NdCo2B2 (I4/mmm): calculated and measured properties

Net moment. Calculations give 0.624 μB/atom with PBEsol+SOC, 0.612 μB/atom with PBEsol+U, 0.631 μB/atom with HSE06, 0.62 μB/atom with PBEsol, 0.635 μB/atom with TM and 0.636 μB/atom with rMS-RPBEl. Experiment gives 0.252 μB (saturation moment per atom).

Lattice constant c. Calculations give 9.634 Å with PBEsol. In the lab it is 9.838 Å (298 K).

Lattice constant a. Calculations give 3.534 Å with PBEsol. In the lab it is 3.592 Å (body-centred tetragonal, polycrystal, XRD Rietveld refinement).